Computed values

gallium selenide, atomically thin sheet / r2SCAN / ionization energy 6.07 eV
ordered Hf0.5Ti0.5S2, atomically thin sheet, +1% biaxial strain in its plane / HSE06 / ionization energy 6.72 eV
CdBr2, sheet, on the lattice of CdCl2 / PBE / ionization energy 7.06 eV
GeBi2Te4, atomically thin sheet, +2% biaxial strain in its plane / HSE06@PBE / ionization energy 5.48 eV
Sb2Br2ClI3, atomically thin sheet / HSEsol (remark: doubtful) / ionization energy 7.04 eV
WMoS4, sheet / LAK / ionization energy 6.04 eV
Al3TeSeS, atomically thin sheet / LDA / ionization energy 5.78 eV
germanium selenide, atomically thin sheet, +1% biaxial strain in its plane / LDA / ionization energy 4.55 eV
Sb2Ge3O9, atomically thin sheet / LAK / ionization energy 6.65 eV
Sb2STe2, sheet, -0.75% biaxial strain in its plane / LDA (remark: doubtful) / ionization energy 4.95 eV
molybdenum diselenide, atomically thin sheet, +2.4% uniaxial strain in its plane, at right angles to a shortest lattice vector, other dimensions held / HSE06@PBE / ionization energy 5.46 eV
Mg2H2O3, atomically thin sheet / PBEsol / ionization energy 3.75 eV
WMoSe4, sheet, +4.5% biaxial strain in its plane / revTPSS / ionization energy 5.38 eV
As4S3Se3, sheet / PBE (remark: doubtful) / ionization energy 5.45 eV
ordered W0.5Mo0.5Te2, atomically thin sheet / r2SCAN / ionization energy 4.90 eV
PtPdSe2S2, sheet, +1.5% uniaxial strain along a shortest lattice vector / PBE (remark: doubtful) / ionization energy 5.71 eV
Bi2Se2Te, atomically thin sheet / HSE06@PBE / ionization energy 6.27 eV
HfSn2S3Se3, atomically thin sheet / PBE (remark: doubtful) / ionization energy 6.23 eV
ordered Ge0.5Sn0.5I2, atomically thin sheet / PBE+D3(BJ) / ionization energy 5.82 eV
SnMgO2, atomically thin sheet, on the lattice of SnCdO2 / PW91 (remark: doubtful) / ionization energy 4.25 eV
InGa5Te5Se, atomically thin sheet, +1.5% biaxial strain in its plane / PBE (remark: doubtful) / ionization energy 5.34 eV
MoSeTe, sheet, +3% uniaxial strain along a shortest lattice vector, other dimensions held / LAK (remark: doubtful) / ionization energy 4.83 eV
CaCdCl4, sheet, -3% uniaxial strain in its plane, at right angles to a shortest lattice vector / RPBE / ionization energy 8.02 eV
InGe2SbS5, atomically thin sheet / PBE (remark: doubtful) / ionization energy 6.25 eV
boron nitride, atomically thin sheet, -1.5% biaxial strain in its plane / PBEsol / ionization energy 5.83 eV
Cr4S3OBr4, atomically thin sheet / HSE03 (remark: doubtful: the step to a band edge, which was taken from another method's bands, may not hold here) / ionization energy 6.87 eV
antimony trisulfide, atomically thin sheet, on the lattice of Sb2Se3 / PBE / ionization energy 5.59 eV
ScTeCl, atomically thin sheet, +1% uniaxial strain along a shortest lattice vector / r²SCAN+rVV10 / ionization energy 7.24 eV
ordered GaTe0.5Se0.5, atomically thin sheet / r2SCAN (remark: doubtful) / ionization energy 5.76 eV
antimony oxybromide, atomically thin sheet / rev-vdW-DF2 / ionization energy 6.97 eV
Hf2Zr2S3Se5, atomically thin sheet / PBEsol / ionization energy 5.70 eV
NbMo2ReS8, atomically thin sheet, +1% biaxial strain in its plane / PBEsol / ionization energy 5.61 eV